DFT results

TASK gives an O vacancy near the interface of amorphous La2O3 on amorphous SiO2 (6.0 Å into the amorphous SiO2 from interface 1, at a site bonded to 2 Si) (remark: one site in one model; shallow levels aren't counted) a stable charge across the gap of amorphous La2O3 of 0.00 e.